Within HSE06 on r²SCAN geometries, a Ga atom (bonded to 4 O; 3.48 Å from the defect) at an O vacancy (charge +2; the missing O was bonded to 3 In; nearest metals In at 1.9 Å, In at 2.3 Å, In at 2.3 Å, Ga at 3.0 Å and Ga at 3.5 Å) in a-InGaZnO₄ obtained at a quenching rate of 3 K ps⁻¹ (remark: such values missed their lab check; a learned potential made the glass) is found to have a quadrupole coupling C_Q of ⁷¹Ga of 10.6 MHz.